Fr2AgCl6 (Fm-3m), at 6 GPa / r²SCAN / density of states within about 0.2 eV of the Fermi level 0.313 states/eV per atom
La2NAs (P4/nmm) / PBEsol / density of states within about 0.2 eV of the Fermi level 0.158 states/eV per atom
tetragonal VAu5Ag2 (I4/mmm, No. 139) / HSE06 / density of states within about 0.2 eV of the Fermi level 0.255 states/eV per atom / spin polarisation near the Fermi level 7.33 % / largest spin moment on one atom 2.533 μB
tetragonal SrAu2Sn2 (P4/nmm, No. 129) / TPSS (remark: doubtful) / density of states within about 0.2 eV of the Fermi level 0.446 states/eV per atom
orthorhombic Sr2Sn2Bi (Cmmm, No. 65) / LAK / density of states within about 0.2 eV of the Fermi level 0.317 states/eV per atom
CoNi4Ag3 (P4mm), +3% biaxial strain in the (100) plane / PBEsol / density of states within about 0.2 eV of the Fermi level 1.128 states/eV per atom / spin polarisation near the Fermi level -67.11 % / largest spin moment on one atom 1.798 μB / energy relative to the unstrained cell 10.97 meV/atom / mean in-plane stress, positive in tension 4.265 GPa
ZrW2MoC4 (C2/m) / WC / density of states within about 0.2 eV of the Fermi level 0.432 states/eV per atom
tetragonal Hf3Sn2 (P4/mbm, No. 127) / HSE06 / density of states within about 0.2 eV of the Fermi level 0.533 states/eV per atom
Mn2CoGe (P4/mmm), +3% biaxial strain in the (001) plane, other dimensions held / rVV10 / density of states within about 0.2 eV of the Fermi level 0.917 states/eV per atom / mean Fermi velocity 1.914 10⁵ m/s / spin polarisation near the Fermi level -17.03 % / largest spin moment on one atom 2.374 μB / magnetocrystalline anisotropy (positive for an easy axis) 0.076 meV/atom / magnetocrystalline anisotropy per volume (positive for an easy axis) 0.939 MJ/m³
MnAl (Pm-3m) / OFR2 / density of states within about 0.2 eV of the Fermi level 0.953 states/eV per atom / mean Fermi velocity 2.787 10⁵ m/s / spin polarisation near the Fermi level -81.48 % / largest spin moment on one atom 1.931 μB; vs lab value: MnAl (τ, P4/mmm): ordered moment 1.94 μB (for Mn)
orthorhombic FeGaSi2 (Cmcm, No. 63) / r2SCAN-L / density of states within about 0.2 eV of the Fermi level 0.396 states/eV per atom
cubic Au3PS4 (P-43m, No. 215) / r²SCAN / density of states within about 0.2 eV of the Fermi level 0.089 states/eV per atom
orthorhombic La4BiTe3 (Cmmm, No. 65) / r2SCAN+SOC / density of states within about 0.2 eV of the Fermi level 0.569 states/eV per atom
cubic Ti3Au (Pm-3m, No. 221), keeping the Ti3Cu lattice / BLYP / density of states within about 0.2 eV of the Fermi level 1.622 states/eV per atom / mean Fermi velocity 1.912 10⁵ m/s
IrNi4CuAl4 (Cm) / PBEsol / density of states within about 0.2 eV of the Fermi level 0.423 states/eV per atom
orthorhombic Si2C3 (Imma, No. 74), keeping the Ge2C3 lattice / optB88-vdW / density of states within about 0.2 eV of the Fermi level 0.278 states/eV per atom
tetragonal W5Mn3 (I4/mmm, No. 139) / LDA / density of states within about 0.2 eV of the Fermi level 1.151 states/eV per atom / spin polarisation near the Fermi level 17.77 % / largest spin moment on one atom 0.546 μB
hexagonal Pd2Si (dipalladium silicide) (P-62m, No. 189), -2% equibiaxial strain in (11-20) / HISS / density of states within about 0.2 eV of the Fermi level 0.151 states/eV per atom / energy relative to the unstrained cell 6.152 meV/atom / mean in-plane stress, positive in tension -3.604 GPa
NaCl-type yttrium monoantimonide / HSE06 / density of states within about 0.2 eV of the Fermi level 0.093 states/eV per atom
monoclinic AgInSn (C2/m, No. 12) / TM / density of states within about 0.2 eV of the Fermi level 0.447 states/eV per atom
monoclinic ordered W0.6Mo0.4N (Cm, No. 8), -1% equibiaxial strain in (001) / LDA / density of states within about 0.2 eV of the Fermi level 0.521 states/eV per atom
Ti2PtAl3 (Cmmm), +4.5% shear strain between [100] and [010] / BLYP / density of states within about 0.2 eV of the Fermi level 0.683 states/eV per atom
orthorhombic ordered Sn0.25Ge0.75S (Pmmm, No. 47) / HSE06 / density of states within about 0.2 eV of the Fermi level 0.013 states/eV per atom
Ba2Au5Sb2P (P-4m2) / vdW-DF3-opt2 (remark: doubtful) / density of states within about 0.2 eV of the Fermi level 0.267 states/eV per atom